DFT results

With r²SCAN, we obtain for an O atom (bonded to 2 In and 1 Ga; 3.78 Å from the defect) at interstitial H (charge -1; as H on metal; nearest metals Ga at 1.7 Å, Zn at 1.8 Å, Ga at 2.5 Å, In at 2.9 Å and In at 3.2 Å) in melt-quenched amorphous InGaZnO4 (quench rate 3 K/ps) (remark: such values missed their lab check; a learned potential made the glass; usually not the lowest form at this charge) a ¹⁷O quadrupolar coupling constant C_Q of 5.36 MHz and an EFG asymmetry parameter η of 0.18. With HSE06 on r²SCAN geometries, we obtain for an O atom (neighbours Zn at 1.91 Å (which has 4 O), Ga at 1.94 Å (4 O), Zn at 1.95 Å (4 O), Zn at 2.00 Å (3 O); 2.83 Å from the defect) at an O vacancy holding one H (charge +1; as H on metal; the missing O was bonded to 4 Zn; nearest metals Zn at 1.8 Å, Zn at 1.9 Å, Zn at 1.9 Å, Zn at 2.7 Å and Ga at 3.8 Å) in amorphous Ga-Zn oxide (Ga:Zn = 1:5) (remark: such values missed their lab check; a learned potential made the glass; the sign means little, as η is near 1) a ¹⁷O quadrupolar coupling constant C_Q of -2.08 MHz and an EFG asymmetry parameter η of 0.98. With r²SCAN, we obtain for an O atom (bonded to 2 Ga and 1 Zn; 3.18 Å from the defect) at an O vacancy holding one H (charge +1; as H on metal; the missing O was bonded to 1 In and 2 Ga; nearest metals Ga at 1.9 Å, In at 2.5 Å, Ga at 2.9 Å, Ga at 2.9 Å and Ga at 3.3 Å) in amorphous In-Ga-Zn oxide (In:Ga:Zn = 1:4:1) (remark: such values missed their lab check; a learned potential made the glass) a ¹⁷O quadrupolar coupling constant C_Q of 5.99 MHz and an EFG asymmetry parameter η of 0.20. With LAK on r²SCAN geometries, we obtain for an O atom (bonded to 2 In and 2 Zn; 3.56 Å from the defect) at interstitial H (charge -1; as a hydroxyl; nearest metals Ga at 2.5 Å, Zn at 2.7 Å, In at 2.8 Å, Ga at 3.4 Å and Zn at 3.6 Å) in amorphous In-Ga-Zn oxide (In:Ga:Zn = 1:1:4) (remark: such values missed their lab check; a learned potential made the glass; metals trap two of the electrons, and in HSE06 such forms are almost never as stable as charge +1; includes a lasting rearrangement of the glass) a ¹⁷O quadrupolar coupling constant C_Q of 2.29 MHz. With HSE06 on r²SCAN geometries, we obtain for an O atom (bonded to 2 In and 2 Zn at 1.90 to 2.29 Å) in amorphous indium-zinc oxide (1:1 In:Zn) (melt-quench model no. 2, without defects) (remark: such values missed their lab check; a learned potential made the glass) a ¹⁷O quadrupolar coupling constant C_Q of 2.84 MHz. Calculations on an O atom (bonded to 2 Ga and 1 Zn; 3.70 Å from the defect) at interstitial H (charge -1; as a hydroxyl; nearest metals Zn at 2.3 Å, Ga at 2.5 Å, Zn at 2.6 Å, In at 2.8 Å and Zn at 2.9 Å) in amorphous oxide with a metal composition of In:Ga:Zn = 4:2:3 with r²SCAN (remark: such values missed their lab check; a learned potential made the glass; it may ionize in a larger cell; metals trap two of the electrons, and in HSE06 such forms are almost never as stable as charge +1; includes a lasting rearrangement of the glass) yield a ¹⁷O quadrupolar coupling constant C_Q of 4.99 MHz and an EFG asymmetry parameter η of 0.85. Calculations on an O atom (bonded to 1 In and 3 Zn; 3.01 Å from the defect) at an O vacancy (charge 0; the missing O was bonded to 1 In and 3 Zn; nearest metals Zn at 1.7 Å, In at 1.9 Å, Zn at 1.9 Å, Zn at 2.2 Å and Zn at 3.0 Å) in amorphous indium-zinc oxide (1:3 In:Zn) with r²SCAN (remark: such values missed their lab check; a learned potential made the glass; it may ionize in a larger cell; the sign means little, as η is near 1) yield a ¹⁷O quadrupolar coupling constant C_Q of 2.19 MHz and an EFG asymmetry parameter η of 0.98. Calculations on an O atom (bonded to 2 Ga and 1 Zn; 2.85 Å from the defect) at an O vacancy (charge 0; the missing O was bonded to 2 In and 2 Ga; nearest metals Ga at 1.5 Å, Ga at 1.7 Å, In at 2.3 Å, In at 2.4 Å and Ga at 3.4 Å) in amorphous oxide with a metal composition of In:Ga:Zn = 4:1:1 with HSE06 on r²SCAN geometries (remark: such values missed their lab check; a learned potential made the glass; the structure isn't a minimum in HSE06) yield a ¹⁷O quadrupolar coupling constant C_Q of 4.12 MHz. With HSE06 on r²SCAN geometries, we obtain for an O atom (bonded to 1 In and 2 Ga; 2.65 Å from the defect) at an O vacancy (charge +2; the missing O was bonded to 2 In and 1 Ga; nearest metals In at 2.4 Å, Ga at 2.6 Å, Ga at 2.8 Å, In at 3.0 Å and Ga at 3.2 Å) in amorphous oxide with a metal composition of In:Ga:Zn = 1:2:1 (remark: such values missed their lab check; a learned potential made the glass) a ¹⁷O quadrupolar coupling constant C_Q of 4.55 MHz. With HSE06 on r²SCAN geometries, we obtain for an O atom (bonded to 2 In and 1 Ga; to 2 In and 2 Ga without the defect; 3.37 Å from the defect) at interstitial H (charge +1; as a hydroxyl; nearest metals Ga at 2.4 Å, Zn at 2.5 Å, Ga at 3.1 Å, In at 3.2 Å and Zn at 3.7 Å) in amorphous In-Ga-Zn oxide (In:Ga:Zn = 3:2:1) (remark: such values missed their lab check; a learned potential made the glass) a ¹⁷O quadrupolar coupling constant C_Q of 3.58 MHz. Calculations on an O atom (bonded to 4 In; 3.32 Å from the defect) at interstitial H (charge -1; as a hydroxyl; nearest metals In at 2.7 Å, In at 2.7 Å, In at 3.0 Å, In at 3.3 Å and In at 3.5 Å) in amorphous oxide with a metal composition of In:Ga:Zn = 3:1:1 with r²SCAN (remark: such values missed their lab check; a learned potential made the glass; it may ionize in a larger cell; metals trap two of the electrons, and in HSE06 such forms are almost never as stable as charge +1) yield a ¹⁷O quadrupolar coupling constant C_Q of 3.15 MHz and an EFG asymmetry parameter η of 0.76. Calculations on an O atom (bonded to 1 In, 1 Ga and 1 Zn at 1.85 to 2.06 Å) in amorphous In-Ga-Zn oxide (In:Ga:Zn = 10:1:1) (defect-free, quenched sample 4) with HSE06 on r²SCAN geometries (remark: such values missed their lab check; a learned potential made the glass) yield a ¹⁷O quadrupolar coupling constant C_Q of 5.69 MHz. With HSE06 on r²SCAN geometries, we obtain for an O atom (bonded to 1 In, 1 Ga and 2 Zn; 3.25 Å from the defect) at interstitial H (charge +1; as a hydroxyl; nearest metals Ga at 2.4 Å, Zn at 2.5 Å, Zn at 2.8 Å, Zn at 2.9 Å and Zn at 2.9 Å) in amorphous In-Ga-Zn oxide (In:Ga:Zn = 1:3:2) (remark: such values missed their lab check; a learned potential made the glass) a ¹⁷O quadrupolar coupling constant C_Q of -3.78 MHz. With HSE06 on r²SCAN geometries, we obtain for an O atom (bonded to 4 In; 2.50 Å from the defect) at interstitial H (charge -1; as H on metal; nearest metals In at 2.0 Å, In at 2.1 Å, In at 2.3 Å, Zn at 2.8 Å and Ga at 3.4 Å) in amorphous oxide with a metal composition of In:Ga:Zn = 5:1:3 (remark: such values missed their lab check; a learned potential made the glass; usually not the lowest form at this charge) a ¹⁷O quadrupolar coupling constant C_Q of -2.42 MHz. Calculations on an O atom (bonded to 3 In and 1 Ga at 2.09 to 2.32 Å) in amorphous indium-gallium oxide (1:1 In:Ga) (melt-quench model no. 2, without defects) with LAK on r²SCAN geometries (remark: such values missed their lab check; a learned potential made the glass) yield a ¹⁷O quadrupolar coupling constant C_Q of -1.79 MHz. With HSE06 on r²SCAN geometries, we obtain for an O atom (bonded to 2 In, 1 Ga and 1 Zn at 2.01 to 2.20 Å) in amorphous oxide with a metal composition of In:Ga:Zn = 2:1:2 (melt-quench model no. 2, without defects) (remark: such values missed their lab check; a learned potential made the glass) a ¹⁷O quadrupolar coupling constant C_Q of 1.83 MHz.